DFT results

Within r2SCAN+U+rVV10, TiGe2F8 (C2/m) is found to have a Ti 3d orbital occupancy per atom of 1.7, a barycentre of the filled part of the Ti 3d band referenced to the valence band edge Ev of -5.00 eV, a Ge 4s orbital occupancy per atom of 1.7, a barycentre of the filled part of the Ge 4s band referenced to the valence band edge Ev of -3.60 eV, a Ge 4p orbital occupancy per atom of 0.9 and a barycentre of the filled part of the Ge 4p band referenced to the valence band edge Ev of -3.71 eV.